Computed values

Within r2SCAN meta-GGA, WC-type zirconium monotelluride (evaluated at temperature T = 300 K) is found to have a cubic forces at classical thermal displacements percent of harmonic of 14, a four phonon percent of heat carrying phonons scattering of 5 and a tunnelling percent of conductivity of 0.00.
Within r2SCAN meta-GGA, trigonal Mg1 O5 Zn4 in P3m1 is found to have a mean on site force constant (Mg) of 221 N/m, a mean on site force constant (Zn) of 176 N/m and a mean on site force constant (O) of 206 N/m.
Within r2SCAN meta-GGA, Cu3PSe4 in I-42m (at 300 K) is found to have a lattice thermal conductivity of 3.3 W/(m K), an isotopically pure lattice thermal conductivity of 3.4 W/(m K), a lattice thermal conductivity in 100 nm grains of 1.7 W/(m K), a lattice thermal diffusivity of 1.8 mm²/s, an isochoric heat capacity of 1.90 MJ/(m³ K) and a heat capacity weighted anharmonic linewidth percent of frequency of 3.9.
N-type carriers in monoclinic Ba2 Br1 P7 in P21/m was studied in r2SCAN with spin–orbit coupling, where its Seebeck coefficient at 900 K (doping 1e+18 per cm³) equals -693 μV/K, its Seebeck coefficient at 900 K (doping 1e+19 per cm³) equals -495 μV/K, its Seebeck coefficient at 900 K (doping 1e+20 per cm³) equals -300 μV/K and its Seebeck coefficient at 900 K (doping 1e+21 per cm³) equals -125 μV/K.
N-type carriers in tetragonal Ag1 Ga1 Te4 Zn2 in I-42m was studied in HSE06 with spin–orbit coupling, where its highest power factor over relaxation time (with a coefficient of at least 100 microvolt per K, 300 K) equals 1.3 ×10¹⁰ W/(m K² s) and its highest power factor over relaxation time (with a coefficient of at least 100 microvolt per K, 600 K) equals 3.6 ×10¹⁰ W/(m K² s).
Within r2SCAN meta-GGA, tetragonal zinc tetraphosphide in P41212 (remark: has imaginary modes; without LO-TO splitting) is found to have a top optical phonon of 478 cm-1.
YIn2AlS6 in C2/c (at 300 K) was studied in r2SCAN+rVV10, where its cubic forces at classical thermal displacements percent of harmonic equals 19, its four phonon percent of heat carrying phonons scattering equals 10 and its tunnelling percent of conductivity equals 13.
tetragonal C2 Nb1 Ta1 in P4/mmm was studied in PBEsol with spin–orbit coupling, where its phonon-limited resistivity at 300 K equals 17.0 μΩ cm.
tetragonal La1 Mg1 Sn2 in I-42m was studied in r2SCAN meta-GGA (remark: without LO-TO splitting), where its top optical phonon equals 208 cm-1.
monoclinic S1 Si1 Te1 in P21/c (evaluated at temperature T = 600 K) was studied in r2SCAN+rVV10, where its median speed (heat carriers along the best direction) equals 1.5 km/s and its median lifetime (heat carriers along the best direction) equals 5.6 ps.
BaYCuTe3 in Cmcm was studied in r2SCAN+rVV10, where its isochoric specific heat at 298 K equals 0.217 J/(g K).
Within r2SCAN meta-GGA, orthorhombic In2 O9 Te3 in Pnma is found to have an electronic permittivity of 4.45, an ionic permittivity of 11.0, a refractive index of 2.11, a birefringence of 0.124, a reflectance below the gap of 0.127 and an electronic polarisability of 26.2 Å³ per formula unit.